{"formula": "bare Ru(0001)", "case": "ordered monolayer of the sulfonic acid C8H18O3S (R-SO3H → RSO3* + ½ H2, R = octyl)", "xc": "rev-vdW-DF2", "remark": "not checked against measurements; a small difference, which magnifies errors", "differential reaction energy per molecule from 3.17 to 3.97 molecules/nm² (negative = favorable) [eV]": -2.7, "differential reaction energy per molecule from 3.97 to 4.54 molecules/nm² (negative = favorable) [eV]": -2.7}
{"formula": "initially bare α-quartz SiO2(0001), closed by siloxane bridges, after replacing 0.7 O per nm² by 2 Cl each", "case": "1.44 nm² cell", "xc": "RPBE//r2SCAN+rVV10", "change in the vacuum level from the unmodified surface, with potentials aligned deep in the slab [eV]": 0.01}